Calculated properties

| formula | system | method | remark | result |
|---|---|---|---|---|
| C2/m β-Ga$_2$O$_3$ with 4.17% Si-for-Ga substitution (1.6×10²¹ dopants per cm³) | dopants: neutral and periodic, site neighbors: 4 O, lattice: undoped r2SCAN, site symmetry: m, SOC: off | r²SCAN | not checked against measurements | E$_F$ relative to the CB edge (undoped host, rigid bands, equal number of added electrons) 1.358 eV; N(E$_F$) of the undoped host with rigid bands filled to the same electron concentration 2.3e+21 per eV per cm³ |
| 3C-SiC (F-43m) with Sb on 6.25% of the C sites (3.0×10²¹ cm⁻³) | periodic array of neutral dopants, at the undoped r2SCAN lattice, no spin-orbit coupling | TASK on r2SCAN geometries | not checked against measurements | E$_F$ relative to the CB edge (undoped host, rigid bands, equal number of added electrons) 1.031 eV; N(E$_F$) of the undoped host with rigid bands filled to the same electron concentration 5.2e+21 per eV per cm³ |
| InAs:Sn (F-43m, N_Sn = 6.6×10²⁰ cm⁻³, 3.7% of In sites) | ordered neutral dopants, r2SCAN+rVV10 lattice parameters of the pristine host, spin-orbit coupling neglected | TASK on r2SCAN geometries | not checked against measurements; the sampled k-points may miss some valleys | electron Fermi energy (E$_F$ − E$_c$) with the donors replaced by host atoms and their electrons compensated by jellium 1.288 eV |
| heavily antimony-doped Si$_3$Ge (P-4m2) with 4.17% silicon-site substitution (1.5×10²¹ cm⁻³) | ordered alloy, periodic array of neutral dopants, site beside 2 Si and 2 Ge, at the undoped r2SCAN lattice, site symmetry mm2, no spin-orbit coupling | r²SCAN | not checked against measurements; another form is close in energy, and other methods may prefer it; the sampled k-points may miss some valleys | E$_F$ − E$_{CBM}$ 0.516 eV |
| InAs:S (F-43m, N_S = 5.6×10²⁰ cm⁻³, 3.12% of As sites) | ordered neutral dopants, r2SCAN+rVV10 lattice parameters of the pristine host, spin-orbit coupling neglected | LAK on r2SCAN geometries | not checked against measurements; the sampled k-points may miss some valleys | E$_F$ − E$_{CBM}$ 1.207 eV |
| Lu-substituted InGaZnO$_4$ (R3m, 25% of the Zn sublattice, 3.1×10²¹ cm⁻³) | crystal with separate Ga and Zn layers, neutral dopants in a periodic supercell, undoped r2SCAN lattice parameters, without SOC | r²SCAN | not checked against measurements | electron Fermi energy (E$_F$ − E$_c$) with the donors replaced by host atoms and their electrons compensated by jellium 1.997 eV |
| GaAs:Te (F-43m, N_Te = 3.4×10²⁰ cm⁻³, 1.56% of As sites) | periodic dopants in the neutral charge state, lattice vectors of the r2SCAN-relaxed undoped host, spin-orbit effects omitted | r²SCAN | not checked against measurements; the sampled k-points may miss some valleys | electron Fermi energy (E$_F$ − E$_c$) with the donors replaced by host atoms and their electrons compensated by jellium 0.623 eV |
| In$_2$O$_3$ in the Ia-3 structure with 3.12% substitution of In by Si (9.5×10²⁰ cm⁻³) | dopants: neutral and periodic, site neighbors: 6 O, lattice: undoped r2SCAN, site symmetry: -3, SOC: off | TASK on r2SCAN geometries | not checked against measurements; another form is close in energy, and other methods may prefer it | electron Fermi energy (E$_F$ − E$_c$) with the donors replaced by host atoms and their electrons compensated by jellium 1.119 eV |
| 3C-SiC (F-43m) with Sb on 0.926% of the Si sites (4.5×10²⁰ cm⁻³) | periodic array of neutral dopants, at the undoped r2SCAN lattice, no spin-orbit coupling | LAK on r2SCAN geometries | not checked against measurements | E$_F$ relative to the CB edge (undoped host, rigid bands, equal number of added electrons) 0.295 eV; N(E$_F$) of the undoped host with rigid bands filled to the same electron concentration 2.4e+21 per eV per cm³ |
| In2O3 (Ia-3) with Nb on 6.25% of the In sites (1.9×10²¹ cm⁻³) | periodic array of neutral dopants, site beside 6 O, at the undoped r2SCAN lattice, site symmetry 2, no spin-orbit coupling | LAK on r2SCAN geometries | not checked against measurements; another form is close in energy, and other methods may prefer it | electron Fermi energy (E$_F$ − E$_c$) with the donors replaced by host atoms and their electrons compensated by jellium 1.660 eV |
| W-substituted InGaZnO$_4$ (R3m, 25% of the In sublattice, 3.1×10²¹ cm⁻³) | crystal with separate Ga and Zn layers, neutral dopants in a periodic supercell, undoped r2SCAN lattice parameters, without SOC | LAK on r2SCAN geometries | not checked against measurements; dopant states pin the Fermi level, so the carrier count is an estimate | E$_F$ − E$_{CBM}$ 0.691 eV |
| P63mc ZnO containing 1.2×10²¹ cm⁻³ of Br_O substitutional defects (2.78% of O sites) | periodic dopants in the neutral charge state, lattice vectors of the r2SCAN-relaxed undoped host, spin-orbit effects omitted | r²SCAN | not checked against measurements | E$_F$ relative to the CB edge (undoped host, rigid bands, equal number of added electrons) 1.216 eV; N(E$_F$) of the undoped host with rigid bands filled to the same electron concentration 2e+21 per eV per cm³ |
| Nb-substituted InGaZnO$_4$ (R3m, 11.1% of the Ga sublattice, 1.4×10²¹ cm⁻³) | ordered uncharged dopants of point symmetry m, crystal with separate gallium and zinc layers, r2SCAN-optimized lattice of the undoped material, spin-orbit effects ignored | r²SCAN | not checked against measurements; another form is close in energy, and other methods may prefer it | E$_F$ − E$_{CBM}$ 1.268 eV |
| InGaZnO4 (R3m) with W on 11.1% of the Zn sites (1.4×10²¹ cm⁻³) | crystal with Ga and Zn in separate layers, periodic array of neutral dopants, at the undoped r2SCAN lattice, site symmetry m, no spin-orbit coupling | TASK on r2SCAN geometries | not checked against measurements | electron Fermi energy (E$_F$ − E$_c$) with the donors replaced by host atoms and their electrons compensated by jellium 1.813 eV |
| C2/m β-Ga$_2$O$_3$ with 4.17% W-for-Ga substitution (1.6×10²¹ dopants per cm³) | dopants: neutral and periodic, site neighbors: 6 O, lattice: undoped r2SCAN, site symmetry: m, SOC: off | LAK on r2SCAN geometries | not checked against measurements; dopant states pin the Fermi level, so the carrier count is an estimate | E$_F$ relative to the CB edge (undoped host, rigid bands, equal number of added electrons) 0.237 eV; N(E$_F$) of the undoped host with rigid bands filled to the same electron concentration 5.3e+20 per eV per cm³ |
| GaN (P63mc) with S on 2.78% of the N sites (1.2×10²¹ cm⁻³) | periodic array of neutral dopants, at the undoped r2SCAN lattice, no spin-orbit coupling | r²SCAN | not checked against measurements | E$_F$ relative to the CB edge (undoped host, rigid bands, equal number of added electrons) 1.338 eV; N(E$_F$) of the undoped host with rigid bands filled to the same electron concentration 2e+21 per eV per cm³ |